DFT results

Si0.5Ge0.5(100), with OH on each dimer's Si and H on its Ge, on alternate sides of the row, band of the Ge-H stretch of GeH bonded to Ge and two Si (mixed with the Ge-H stretch of GeH bonded to two Ge and Si; 2 modes per cell), in-plane cell area of 1.2 nm² by rev-vdW-DF2 (remark: one random arrangement of the alloy) → ω_harm (intensity-weighted mean) 1947 cm-1
β-Si3N4, boron dopant on a silicon site (BSi), charge -1, Cs symmetry, local vibrational mode: the 2nd highest of 3, mostly of atoms other than the defect's B, in a phonon gap by RPBE at r2SCAN's lattice (remark: its lab check passed, but had no case like this) → vibrational frequency in the harmonic approximation 797 cm-1